First-principles data

[r2SCAN+rVV10] Ca2Rh6B (Fm-3m), (111) surface, 4.7 Å film: mean density of states in a window of roughly ±0.2 eV centred on EF = 1.102 states/eV per atom
[DFT-r2SCAN] hR24-WB3: lattice constant a = 5.197 Å, length of lattice vector c = 9.378 Å, mass density = 9.824 g/cm3, ⟨dNN⟩ = 1.870 Å, shortest nearest-neighbor distance = 1.715 Å
[DFT-r2SCAN] CoIrTi (#194): mean density of states in a window of roughly ±0.4 eV centred on EF = 0.678 states/eV per atom
[SCAN] Sn2Pb3Se5 (11-20) (#166), 8.5 Å thick film: VBM depth below vacuum = 4.59 eV